DFT results

| Formula | Functional | Remark | Result |
|---|---|---|---|
| splitting of surface-bound SiF into adsorbed fluorine and silicon atoms on Mo(321) | rev-vdW-DF2 | - | F-Si distance in the transition state (breaking bond) 2.03 Å; magnitude of the transition state's imaginary frequency (rigid slab) 176 cm-1; net Bader charge on the adsorbate in the transition state -0.74 e; zero-point correction to the forward barrier -0.03 eV |
| surface dissociation step SiFI* + * → SiI* + F* on Ni/Si-terminated NiSi(111) | rev-vdW-DF2 | - | F-Si distance in the transition state (breaking bond) 2.21 Å; magnitude of the transition state's imaginary frequency (rigid slab) 123 cm-1; net Bader charge on the adsorbate in the transition state -0.72 e; zero-point correction to the forward barrier -0.02 eV |
| surface dissociation step SiClF* + * → SiCl* + F* on Si/Ti-terminated Ti5Si3(0001) | rev-vdW-DF2 | the program warned about an electronic state; the barrier may be too low, as DFT didn't follow the whole path | F-Si distance in the transition state (breaking bond) 2.50 Å; magnitude of the transition state's imaginary frequency (rigid slab) 109 cm-1; net Bader charge on the adsorbate in the transition state -1.17 e; zero-point correction to the forward barrier -0.02 eV |
| SiH2F* ⟶ SiH2* + F* at the Si-terminated (011) facet of IrSi (lattice constants b < a < c) | rev-vdW-DF2 | the saddle has no imaginary mode on a rigid slab | F-Si distance in the transition state (breaking bond) 1.86 Å; net Bader charge on the adsorbate in the transition state 0.16 e; zero-point correction to the forward barrier -0.01 eV |
| adsorbate reaction SiF* + H* ⟶ HF* + Si* on the (111) surface of rhodium | rev-vdW-DF2 | - | F-Si distance in the transition state (breaking bond) 2.01 Å; F-H distance in the transition state (forming bond) 1.12 Å; magnitude of the transition state's imaginary frequency (rigid slab) 727 cm-1; net Bader charge on the adsorbate in the transition state 0.89 e; zero-point correction to the forward barrier -0.06 eV |
| F atom transfer from adsorbed SiH2F2 to the Si-terminated C54-TiSi2(111) surface, leaving SiH2F* | rev-vdW-DF2 | - | F-Si distance in the transition state (breaking bond) 2.17 Å; magnitude of the transition state's imaginary frequency (rigid slab) 167 cm-1; net Bader charge on the adsorbate in the transition state -0.94 e; zero-point correction to the forward barrier 0.01 eV |
| surface reaction SiHF2* → SiHF* + F* on the Si-terminated MnP-type RhSi(011) surface (axes b < a < c) | rev-vdW-DF2 | - | F-Si distance in the transition state (breaking bond) 1.98 Å; magnitude of the transition state's imaginary frequency (rigid slab) 88 cm-1; net Bader charge on the adsorbate in the transition state -0.20 e; zero-point correction to the forward barrier -0.02 eV |
| the reaction SiClF* → SiCl* + F* on Ni-terminated δ-Ni2Si(100) (axes b < a < c) | rev-vdW-DF2 | - | F-Si distance in the transition state (breaking bond) 2.13 Å; magnitude of the transition state's imaginary frequency (rigid slab) 185 cm-1; net Bader charge on the adsorbate in the transition state -0.25 e; zero-point correction to the forward barrier -0.03 eV |
| SiHF2(a) → SiHF(a) + F(a) on the W(110) facet | rev-vdW-DF2 | - | F-Si distance in the transition state (breaking bond) 2.25 Å; magnitude of the transition state's imaginary frequency (rigid slab) 198 cm-1; net Bader charge on the adsorbate in the transition state -0.88 e; zero-point correction to the forward barrier -0.03 eV |
| elementary step SiHF* + * → SiH* + F* on CoSi2(111) with Si termination | rev-vdW-DF2 | - | F-Si distance in the transition state (breaking bond) 2.32 Å; magnitude of the transition state's imaginary frequency (rigid slab) 163 cm-1; net Bader charge on the adsorbate in the transition state -0.45 e; zero-point correction to the forward barrier -0.05 eV |
| the reaction SiF* + H* → HF* + Si* on Si-terminated tetragonal WSi2(112) | rev-vdW-DF2 | - | F-Si distance in the transition state (breaking bond) 2.11 Å; F-H distance in the transition state (forming bond) 1.11 Å; magnitude of the transition state's imaginary frequency (rigid slab) 514 cm-1; net Bader charge on the adsorbate in the transition state 0.08 e; zero-point correction to the forward barrier -0.09 eV |
| reaction SiF* → F* + Si* on Mo/Si-terminated tetragonal MoSi2(110) | rev-vdW-DF2 | - | F-Si distance in the transition state (breaking bond) 2.33 Å; magnitude of the transition state's imaginary frequency (rigid slab) 151 cm-1; net Bader charge on the adsorbate in the transition state -0.36 e; zero-point correction to the forward barrier -0.03 eV |